Computed values

Formula	Case	Theory	Remark	Adsorption energy prior to reaction, negative for binding [eV]	Reaction energy ΔE, separated reactants → separated products [eV]	pre-desorption reaction energy, from separated reactants to adsorbed products [eV]	Desorption energy E_des (gaseous product) [eV]
Si0.5Ge0.5(100)-(2×1) slab whose dimer atoms each carry one H	reaction Si-H* + Ti(OiPr)4 → Si-Ti(OiPr)3* + iPrOH (ligand exchange on a hydrogen-ended surface), 1.22 nm² cell	RPBE//r²SCAN+rVV10	not checked against measurements; one random arrangement of the alloy	0.53	0.98	1.73	-0.75